formula & symmetry & system & functional & remark & result & expt. \\
\hline
antipovite (Cu$_5$O$_2$(PO$_4$)$_2$) & - & - & r2SCAN+U & - & incompressibility 79 GPa & - \\
chalcopyrite MgSnSb$_2$ & - & carriers: electrons & full matrix elements in PBEsol, on HSE06's bands & - & electron mobility calculated with full electron–phonon matrix elements 690 cm²/Vs & - \\
PTO & R3m & - & r2SCANh & - & high-frequency dielectric constant 6.21; lowest optical phonon frequency at Γ 57 1/cm; ω$_{max}$(Γ) with LO–TO splitting 727 1/cm & PbTiO3 (P4mm): electronic permittivity = 6.25 \\
GdTaO3 & P21 & - & DFT-r2SCAN & - & density 9.91 g cm⁻³; energy relative to competing phases 49 meV per atom; cohesive energy 7.34 eV atom⁻¹ & - \\
Mn$_5$Sc$_2$S$_8$ & I4/mmm & - & DFT-r2SCAN & - & TDDFT reflectance at 58.4 nm 10.9 %; TDDFT reflectance at 30.4 nm 0.37 %; absorption length at 58.4 nm (TDDFT) 15.1 nm; absorption length at 30.4 nm (TDDFT) 27.5 nm & - \\
AlNbO$_3$ & C2/m & - & Boltzmann equation in r2SCAN & - & off-diagonal share of the lattice thermal conductivity at 300 K from r2SCAN Boltzmann transport 0.49 %; highest-to-lowest directional ratio of lattice thermal conductivity κ$_l$ at 300 K obtained by solving the BTE with r2SCAN force constants 2.61; lowest directional κ$_L$ at 300 K (r2SCAN, phonon BTE) 26.07 W/m·K; mean relative spectral width of the phonon modes at 300 K from Boltzmann transport theory at the r²SCAN level 0.62 %; average lattice thermal conductivity at 300 K from the Boltzmann transport equation with r2SCAN 43.60 W/m·K & - \\
ScNb$_5$C$_6$ & P$\bar{3}$m1 & spin-orbit: if heavy & r2SCAN with the coupling to phonons & - & γ (r2SCAN, with SOC correction if any) 15.00 mJ/(mol K²) & - \\
SmInN2 & R-3m & - & DFT-HSE06 & 4f levels left out & computed bandgap 2.3 eV & - \\
LiTaI$_6$(2$\bar{1}$$\bar{1}$3) & R$\bar{3}$ & - & r2SCAN+rVV10 & - & surface formation energy 0.2 J/m2 & - \\
AlSnF$_5$(010) & P2/c & - & DFT-r2SCAN & - & E$_{vac}$ − E$_{VBM}$ 6.5 eV & - \\
LuBeF$_5$ & Pnma & - & PBE0 & - & computed direct band gap 10.46 eV; density 5.21 g cm⁻³; energy relative to competing phases 13 meV per atom & - \\
NbVZn$_4$Ga$_2$ & P4/mmm & - & DFT-r2SCAN & - & V/N 14 A^3/atom & - \\
Zn$_2$PtO$_4$ & P2/c & - & DFT-r2SCAN & - & E$_f$ -1.2 eV atom⁻¹ & - \\
Sc$_2$AlC MAX phase & - & - & DFT-r2SCAN & - & density 3.04 g cm⁻³; energy relative to competing phases 141 meV per atom; cohesive energy 5.34 eV atom⁻¹; density of states at the Fermi energy 0.43 per eV per atom & - \\
ordered In$_{0.5}$Al$_{0.5}$S & Cc & - & r2SCAN+rVV10 & - & computed bandgap 2.0 eV & - \\
NaRuO2 & Fd-3m & - & SCAN & - & density 6.14 g cm⁻³; density of states at the Fermi energy 0.29 per eV per atom & - \\